Ag₂SnSe₂S (space group Cmc2₁)
functional: r²SCAN+rVV10
atomic volume: 26.0 A^3/atom

Cu₇Mn₁₁O₂₄ (space group P1)
functional: r²SCAN
bulk modulus: 171 GPa

Sr₂Al₆O₁₁ (space group Pnnm)
functional: HSE
calculated minimum vertical gap between the valence and conduction bands: 5.93 eV

Bi₈Al₁₆Se₃₁S (space group P1)
functional: HSEsol
calculated band gap: 2.98 eV

Lu₂PtSi₂ (space group C2/m)
functional: r²SCAN
crystal density: 10.67 g/cm3
energy above the convex hull of competing phases: 19 meV per atom
atomization energy per atom: 5.82 eV atom⁻¹
DOS(EF): 0.44 per eV per atom

CdCN₂ (space group R3̄m)
functional: HSE06 with spin-orbit coupling where it matters, at 300 K
conduction-band DOS effective mass from HSE06: 1.47 m_e

K2Ti2O5 (space group C2/m)
functional: r²SCAN
bulk modulus: 69 GPa

orthorhombic perovskite KNbO₃
functional: HSE
calculated minimum vertical gap between the valence and conduction bands: 4.36 eV
bandgap calculated with spin–orbit coupling (SOC): 3.42 eV

MnFe₅Co₆(100) surface (space group Immm)
functional: RPBE
H adsorption energy (RPBE): -0.537 eV

ZnZrN₂(210) surface (space group Pna2₁)
functional: r²SCAN
remark: may be polar
specific surface energy: 1.72 J/m²

Hf₂Ti₃C₄(001) surface (space group C2/m), slab: large
functional: r²SCAN
fluorine adsorption energy calculated with the r²SCAN functional: -3.376 eV

Ga₈GeSi₇O₂₈ (space group P1)
functional: r²SCAN
shear elastic modulus: 68 GPa
modulus of elasticity: 174 GPa

Ba₄O₃(0001) surface (space group R3̄m)
functional: r²SCAN
work function φ: 3.45 eV

Tb₃NS₃ (space group Pnma)
functional: r²SCAN+rVV10
atomic volume: 20.9 A^3/atom

NaCo2Si3 (space group Cmcm)
functional: r²SCAN+rVV10
bulk modulus: 131 GPa

γ-TeO₂
functional: HSE06, of the electrons alone, at long wavelengths
birefringence: 0.118
refraction index: 2.023
experimental value: TeO2 (P41212): refractive index = 2.26 (at 633 nm); TeO2 (tellurite, Pbca): size of the birefringence = 0.35 (single crystal, at 671 nm)

YAsO3 (space group P21/m)
functional: G₀W₀@r²SCAN, before the exciton
calculated G₀W₀ quasiparticle gap (excitonic effects neglected): 4.47 eV

Y₂Zr₃Ge₄(100) surface (space group P2₁/c)
functional: r²SCAN+rVV10
specific surface energy: 1.55 J/m²

Mg₃BiSb (space group P3m1)
functional: r²SCAN
atomic volume: 27.0 A^3/atom

La6ZnSb15 (space group Imm2)
functional: r²SCAN+rVV10
formation energy from the elements: -0.87 eV atom⁻¹

ordered TiGe₀.₅Si₁.₅ (space group Pmmn), dilute Sb impurity
functional: r²SCAN
Sb solution enthalpy: 1.39 eV
heat of solution of antimony at its solubility limit: 1.39 eV
ΔV_rel(Sb): 11.0 Å³

Li₂SnN₂(112) surface (space group I4̄2d)
functional: r²SCAN
remark: may be polar
specific surface energy: 1.48 J/m²

Y2Ru2Al (space group Immm), (013) surface
functional: r²SCAN
work function φ: 3.62 eV

Fe₂Co₃Ge (space group P3̄m1)
functional: r²SCAN
formation energy from the elements: -0.21 eV atom⁻¹